DFT results

Within HSE06 (partly with r2SCAN force constants) + T-matrix and Boltzmann transport, W incorporated on the Si sublattice in 4H-SiC (4H phase, k-type Si position, uncharged, 2 unpaired e⁻, defect conc. 1E20/cm3, directional avg.) (remark: the same calculation in r2SCAN missed its lab check; leaves out scattering by the defect's spin or reorientation; from a small supercell, whose images affect the defect strongly) is found to have a kL (T = 200 K) of 181 W/mK, a kL (T = 400 K) of 115 W/mK and a kL (T = 600 K) of 86.0 W/mK.